Calculated properties

When β-gallium sesquioxide (space group C2/m) (ε_[100] = +4.5%, uniaxial) is calculated with PBEsol, the energy relative to the unstrained cell is 8.935 meV/atom and the uniaxial stress, positive in tension is 6.244 GPa.

When Ti2TaVO8 (space group Pmm2) is calculated with PBE, the density of states within about 0.4 eV of the Fermi level is 0.262 states/eV per atom, the spin polarisation near the Fermi level is 48.25 % and the largest spin moment on one atom is 1.508 μB.